When monoclinic Cd3S3O10 [#4] is calculated with GGA-PBE, the conduction-band effective mass is 0.88 m0.
When tetragonal ordered Hf0.25Zr0.75O2 [#115] is calculated with GGA-PBE, the conduction-band effective mass is 0.88 m0.
We ran PBE+D3(BJ) on Al2PAs [R3m] and found that its conduction-band effective mass is 0.33 m0.
We ran GGA-PBE on tetragonal BaSrHf2O6 [#123] (+2% biaxial strain in the (001) plane) and found that its conduction-band effective mass is 0.50 m0.
We ran mBJ on orthorhombic bismuth antimonate (BiSbO4) [#65] (remark: doubtful) and found that its conduction-band effective mass is 0.39 m0.
We ran GGA-PBEsol on orthorhombic MgAl2ZrO6 [#51] (Pmma order with 67% unlike pairs) (remark: doubtful) and found that its conduction-band effective mass is 1.15 m0.
We ran GGA-PBE on tetragonal CaPbZr2O6 [#99] and found that its conduction-band effective mass is 0.49 m0.
When hexagonal magnesium sulfide (MgS) [#186] (-0.5% uniaxial strain along [1-100]) is calculated with PBEsol+D3, the conduction-band effective mass is 0.25 m0.
We ran r²SCAN on trigonal Cd2HgZnS4 [#156] (+1.6% biaxial strain in the (0001) plane) and found that its conduction-band effective mass is 0.13 m0.
When trigonal Ga5AlSb6 [#156] (at 3 GPa) is calculated with r2SCAN+rVV10, the conduction-band effective mass is 0.08 m0.
When trigonal ordered WSe1.25Te0.75 [#156] (-1.2% biaxial strain in the (0001) plane) is calculated with PBE+D3(BJ), the conduction-band effective mass is 0.45 m0.
When BiAlO3 [R3m] (at 7.5 GPa) is calculated with GGA-PBEsol, the conduction-band effective mass is 0.27 m0.
When rhombohedral Mg2SnHfO6 [#146] is calculated with GGA-PBE, the conduction-band effective mass is 0.41 m0.
We ran GGA-PBEsol on YLuO3 [P3m1] and found that its conduction-band effective mass is 0.43 m0.
When hexagonal MoSeTe [#186] is calculated with DFT-LDA, the conduction-band effective mass is 0.48 m0.
We ran GGA-PBEsol on Al6P2AsSb3 [Pmm2] and found that its conduction-band effective mass is 0.26 m0.
When monoclinic Tl2ZnZrS4 [#12] (+3% biaxial strain in the (001) plane) is calculated with GGA-PBE, the conduction-band effective mass is 0.56 m0.
We ran DFT-LDA on α-Si3N4 [P31c] (-1.2% uniaxial strain along [0001]) and found that its conduction-band effective mass is 0.68 m0. Experimentally, Si3N4 (amorphous) has an electron mass of 0.5 m_e (film, approximate value).
When lonsdaleite (carbon) is calculated with DFT-LDA, the conduction-band effective mass is 0.38 m0. Experiment gives C (diamond, Fd-3m) an electron mass of 0.386 m_e (single crystal, conductivity, time-resolved cyclotron resonance).
When rhombohedral Pb7S4Se3 [#160] is calculated with RPBE (remark: doubtful), the conduction-band effective mass is 0.17 m0.
We ran GGA-PBEsol on orthorhombic HfSnSi2O8 [#71] and found that its conduction-band effective mass is 0.34 m0.
When trigonal CdHgBe2S4 [#156] is calculated with GGA-PBE, the conduction-band effective mass is 0.19 m0.
We ran PBE+D3(BJ) on Mo2Se3Te [P3m1] (+0.5% biaxial strain in the (0001) plane) and found that its conduction-band effective mass is 0.54 m0.
When trigonal TiSn2S5Se [#156] is calculated with GLLB-SC, the conduction-band effective mass is 0.78 m0.